Calculated properties

We ran B3LYP-D4/C-PCM with no outer waters on [HfCl<sub>6</sub>]2- (solvent: water) (singlet state, octahedral geometry) and found that its bond length d(Hf-Cl) is 2.499 Å.
We ran B3LYP-D4/C-PCM with no outer waters on [HfCl(OH)<sub>5</sub>]2- (solvent: water) (singlet state, octahedral geometry) and found that its bond length d(Hf-Cl) is 2.704 Å, its min. bond length (Hf-OH) is 2.062 Å and its greatest hafnium–oxygen distance to coordinated OH⁻ is 2.107 Å.
We ran B3LYP-D4/C-PCM with no outer waters on the [HfCl(H<sub>2</sub>O)<sub>7</sub>]³⁺ complex in water (dodecahedral geometry, singlet state) and found that its bond length d(Hf-Cl) is 2.479 Å, its shortest hafnium–water bond length is 2.208 Å and its largest Hf–O<sub>w</sub> bond distance is 2.282 Å.